At the r2SCAN meta-GGA level, Sr₂Au₈Bi in C2/m shows a 5d orbital population per Au atom (occupied states) of 9.8, an occupied Au 5d band center relative to the Fermi level of -4.25 eV, a 6s orbital population per Bi atom (occupied states) of 1.9, an occupied Bi 6s band center relative to the Fermi level of -10.97 eV, a 6p orbital population per Bi atom (occupied states) of 3.4 and an occupied Bi 6p band center relative to the Fermi level of -3.52 eV.

At the r2SCAN meta-GGA level, Li3CrV2Se6 in C2/m shows a 3d orbital population per Cr atom (occupied states) of 4.7, an occupied Cr 3d band center relative to the Fermi level of -2.34 eV, a 3d orbital population per V atom (occupied states) of 3.7, an occupied V 3d band center relative to the Fermi level of -1.62 eV, a 4p orbital population per Se atom (occupied states) of 4.8 and an occupied Se 4p band center relative to the Fermi level of -2.98 eV.

According to r2SCAN+rVV10, Ca6AuBi5 in Cmmm has a 5d orbital population per Au atom (occupied states) of 9.9, an occupied Au 5d band center relative to the Fermi level of -4.16 eV, a 6s orbital population per Bi atom (occupied states) of 1.9, an occupied Bi 6s band center relative to the Fermi level of -10.80 eV, a 6p orbital population per Bi atom (occupied states) of 4.4 and an occupied Bi 6p band center relative to the Fermi level of -2.27 eV.

According to r2SCAN meta-GGA, BaPtIn6 in P4/mmm has a 5p orbital population per Ba atom (occupied states) of 5.9, an occupied Ba 5p band center relative to the Fermi level of -14.11 eV, a 5d orbital population per Pt atom (occupied states) of 9.0, an occupied Pt 5d band center relative to the Fermi level of -3.36 eV, a 5s orbital population per In atom (occupied states) of 1.1 and an occupied In 5s band center relative to the Fermi level of -5.87 eV.

According to r2SCAN meta-GGA, VMoB₂ in Pmc2₁ has a 3d orbital population per V atom (occupied states) of 3.8, an occupied V 3d band center relative to the Fermi level of -2.82 eV, a 4d orbital population per Mo atom (occupied states) of 5.2, an occupied Mo 4d band center relative to the Fermi level of -3.77 eV, a 2p orbital population per B atom (occupied states) of 2.5 and an occupied B 2p band center relative to the Fermi level of -5.11 eV.

At the r2SCAN+rVV10 level, PuC₁₀O₂N₂H₁₀Cl₄ in P-1 shows a 5f orbital population per Pu atom (occupied states) of 4.9, a normalized first moment of the occupied Pu 5f projected density of states about the VBM of -1.70 eV, a 2p orbital population per C atom (occupied states) of 2.7, a normalized first moment of the occupied C 2p projected density of states about the VBM of -5.18 eV, a 2p orbital population per O atom (occupied states) of 4.1 and a normalized first moment of the occupied O 2p projected density of states about the VBM of -3.32 eV.

At the r2SCAN+rVV10 level, K₂ZnGeS₄ in I-4 shows a 4p orbital population per Ge atom (occupied states) of 2.2, a 3p orbital population per S atom (occupied states) of 4.9 and a normalized first moment of the occupied S 3p projected density of states about the VBM of -1.86 eV.

According to r2SCAN meta-GGA, Cs₂AuF₄ in P4/mmm has a 5p orbital population per Cs atom (occupied states) of 6.0, a normalized first moment of the occupied Cs 5p projected density of states about the VBM of -7.22 eV, a 5d orbital population per Au atom (occupied states) of 9.1, a normalized first moment of the occupied Au 5d projected density of states about the VBM of -3.37 eV, a 2p orbital population per F atom (occupied states) of 5.7 and a normalized first moment of the occupied F 2p projected density of states about the VBM of -3.76 eV.

At the r2SCAN meta-GGA level, BaBiO(AsO4) in C2/m shows a 5p orbital population per Ba atom (occupied states) of 5.9, a normalized first moment of the occupied Ba 5p projected density of states about the VBM of -9.93 eV, a 6s orbital population per Bi atom (occupied states) of 1.7, a normalized first moment of the occupied Bi 6s projected density of states about the VBM of -7.92 eV, a 6p orbital population per Bi atom (occupied states) of 1.4 and a normalized first moment of the occupied Bi 6p projected density of states about the VBM of -3.00 eV.

At the r2SCAN meta-GGA level, ZrPd₇ in I4/mmm shows a 4d orbital population per Zr atom (occupied states) of 2.7, an occupied Zr 4d band center relative to the Fermi level of -3.16 eV, a 4d orbital population per Pd atom (occupied states) of 9.3 and an occupied Pd 4d band center relative to the Fermi level of -2.64 eV.

According to r2SCAN meta-GGA, ScPtGe in P6₃mc has a 3d orbital population per Sc atom (occupied states) of 1.8, an occupied Sc 3d band center relative to the Fermi level of -2.35 eV, a 5d orbital population per Pt atom (occupied states) of 9.0, an occupied Pt 5d band center relative to the Fermi level of -3.77 eV, a 4s orbital population per Ge atom (occupied states) of 1.4 and an occupied Ge 4s band center relative to the Fermi level of -9.18 eV.

At the r2SCAN meta-GGA level, La₄FeGa in P-1 shows a 5d orbital population per La atom (occupied states) of 2.3, an occupied La 5d band center relative to the Fermi level of -1.30 eV, a 4f orbital population per La atom (occupied states) of 0.1, an occupied La 4f band center relative to the Fermi level of -0.90 eV, a 3d orbital population per Fe atom (occupied states) of 6.7 and an occupied Fe 3d band center relative to the Fermi level of -2.44 eV.

At the r2SCAN+rVV10 level, RbEuAsS₃ in P2₁/c shows a 4p orbital population per Rb atom (occupied states) of 6.0, a normalized first moment of the occupied Rb 4p projected density of states about the VBM of -12.37 eV, a 5d orbital population per Eu atom (occupied states) of 1.4, a 4f orbital population per Eu atom (occupied states) of 6.9, a normalized first moment of the occupied Eu 4f projected density of states about the VBM of -0.11 eV and a 4s orbital population per As atom (occupied states) of 1.7.

At the r2SCAN meta-GGA level, Na₄SrSi₃O₉ in R32 shows a 3p orbital population per Si atom (occupied states) of 1.0, a normalized first moment of the occupied Si 3p projected density of states about the VBM of -3.85 eV, a 2p orbital population per O atom (occupied states) of 5.2 and a normalized first moment of the occupied O 2p projected density of states about the VBM of -1.98 eV.

At the r2SCAN+U level, Ag₂CoScF₇ in Imma shows a 2p orbital population per F atom (occupied states) of 5.7 and a normalized first moment of the occupied F 2p projected density of states about the VBM of -4.41 eV.

At the r2SCAN meta-GGA level, Y₃IrPt₂In₂Sn in Amm2 shows a 5s orbital population per In atom (occupied states) of 1.1, an occupied In 5s band center relative to the Fermi level of -5.96 eV, a 5p orbital population per In atom (occupied states) of 2.2, an occupied In 5p band center relative to the Fermi level of -2.71 eV, a 5s orbital population per Sn atom (occupied states) of 1.3 and an occupied Sn 5s band center relative to the Fermi level of -7.93 eV.

According to r2SCAN meta-GGA, MnRh₆Ga₅ in Cmmm has a 3d orbital population per Mn atom (occupied states) of 5.5, an occupied Mn 3d band center relative to the Fermi level of -3.14 eV, a 4d orbital population per Rh atom (occupied states) of 8.4, an occupied Rh 4d band center relative to the Fermi level of -3.09 eV, a 4s orbital population per Ga atom (occupied states) of 1.0 and an occupied Ga 4s band center relative to the Fermi level of -8.08 eV.

At the r2SCAN+U level, alluaudite-like NaCo₃(HAsO₄)₂(AsO₄) shows a 3d orbital population per Co atom (occupied states) of 7.2, a normalized first moment of the occupied Co 3d projected density of states about the VBM of -2.41 eV, a 1s orbital population per H atom (occupied states) of 0.4, a normalized first moment of the occupied H 1s projected density of states about the VBM of -7.91 eV, a 4s orbital population per As atom (occupied states) of 0.5 and a normalized first moment of the occupied As 4s projected density of states about the VBM of -9.58 eV.

At the r2SCAN meta-GGA level, ordered Sc₃Ga₁.₅Al₀.₅ in P2₁/m shows a 3d orbital population per Sc atom (occupied states) of 1.9, an occupied Sc 3d band center relative to the Fermi level of -1.45 eV, a 4s orbital population per Ga atom (occupied states) of 1.2, an occupied Ga 4s band center relative to the Fermi level of -6.53 eV, a 4p orbital population per Ga atom (occupied states) of 2.6 and an occupied Ga 4p band center relative to the Fermi level of -2.21 eV.

At the r2SCAN meta-GGA level, Pt₂AuZn₆ in C2/m shows a 5d orbital population per Pt atom (occupied states) of 9.4, an occupied Pt 5d band center relative to the Fermi level of -3.62 eV, a 5d orbital population per Au atom (occupied states) of 9.7, an occupied Au 5d band center relative to the Fermi level of -5.37 eV, a 3d orbital population per Zn atom (occupied states) of 10 and an occupied Zn 3d band center relative to the Fermi level of -7.82 eV.

At the r2SCAN meta-GGA level, TiTaPdCu in P4mm shows a 3d orbital population per Cu atom (occupied states) of 9.6 and an occupied Cu 3d band center relative to the Fermi level of -3.62 eV.

At the r2SCAN meta-GGA level, Zr₆NbAl₅ in P2/m shows a 4d orbital population per Zr atom (occupied states) of 3.2, an occupied Zr 4d band center relative to the Fermi level of -1.76 eV, a 4d orbital population per Nb atom (occupied states) of 4.4, an occupied Nb 4d band center relative to the Fermi level of -1.38 eV, a 3p orbital population per Al atom (occupied states) of 2.2 and an occupied Al 3p band center relative to the Fermi level of -2.47 eV.

According to r2SCAN meta-GGA, Ti₄AgBi in Cmmm has a 3d orbital population per Ti atom (occupied states) of 2.9, an occupied Ti 3d band center relative to the Fermi level of -1.35 eV, a 4d orbital population per Ag atom (occupied states) of 9.7, an occupied Ag 4d band center relative to the Fermi level of -5.36 eV, a 6s orbital population per Bi atom (occupied states) of 1.7 and an occupied Bi 6s band center relative to the Fermi level of -12.16 eV.

At the r2SCAN meta-GGA level, Sc₂Ni₃IrGe₄ in P-4m2 shows a 3d orbital population per Sc atom (occupied states) of 1.9, an occupied Sc 3d band center relative to the Fermi level of -2.25 eV, a 3d orbital population per Ni atom (occupied states) of 8.9, an occupied Ni 3d band center relative to the Fermi level of -2.46 eV, a 5d orbital population per Ir atom (occupied states) of 8.1 and an occupied Ir 5d band center relative to the Fermi level of -3.47 eV.